crystal; case; theory; total spin-up minus spin-down population of the N atoms [electrons]; total spin-up minus spin-down population of the Pt atoms [electrons]; total spin-up minus spin-down population of the Si atoms [electrons]
beta-silicon nitride; platinum interstitial (Pt(i)), charge state +1, total spin 1/2, approximate point group Ci (-1); PBEsol on HSE06 geometries; 0.36; 0.62; 0.02